{"formula": "Ac2VAlO6", "sg": "Fm-3m", "xc": "DFT-PBEsol", "average DOS within approximately ±0.4 eV of the Fermi level [states/eV per atom]": 0.332, "degree of spin polarisation around EF [%]": 99.99, "largest on-site spin moment [μB]": 1.513}
{"formula": "Pt7Cu", "sg": "Fm-3m", "case": "Sn dopant on a Cu site (Sn(Cu)), dopant: Sn, 25%", "xc": "DFT-HSE06", "remark": "doubtful", "average DOS within approximately ±0.4 eV of the Fermi level [states/eV per atom]": 0.834}
{"formula": "Co2Al5", "sg": "P6_3/mmc", "case": "Sb dopant on an Al site (Sb(Al)) (next to 6 Al and 6 Co), 1 of 20 replaced", "xc": "HSEsol", "remark": "doubtful: the average over energy may be far from the value at the Fermi level itself, and can even change the other way", "average DOS within approximately ±0.4 eV of the Fermi level [states/eV per atom]": 0.235}
{"formula": "LaY3Ga4", "sg": "P4/mmm", "xc": "r2SCAN+rVV10+SOC", "average DOS within approximately ±0.4 eV of the Fermi level [states/eV per atom]": 0.447}
{"formula": "Ca3Au4Zn2In2", "sg": "P-3m1", "case": "neutral In-on-Au antisite (In(Au)) (3-fold site), 33-atom simulation cell", "xc": "DFT-r2SCAN", "average DOS within approximately ±0.4 eV of the Fermi level [states/eV per atom]": 0.466}
{"formula": "Hf3B2Bi", "sg": "P6_3/mmc", "case": "neutral vacant Bi site (Vac(Bi)), 36-atom simulation cell", "xc": "DFT-PBEsol", "average DOS within approximately ±0.4 eV of the Fermi level [states/eV per atom]": 0.409}
{"formula": "YGaAl2", "sg": "P4/mmm", "case": "Si dopant on an Al site (Si(Al)), 1 of 16 replaced", "xc": "DFT-r2SCAN", "average DOS within approximately ±0.4 eV of the Fermi level [states/eV per atom]": 0.327}
{"formula": "RhPdBi4", "sg": "P4/mmm", "case": "Pb dopant on a Bi site (Pb(Bi)), 1 of 16 replaced", "xc": "DFT-PBEsol", "average DOS within approximately ±0.4 eV of the Fermi level [states/eV per atom]": 0.496}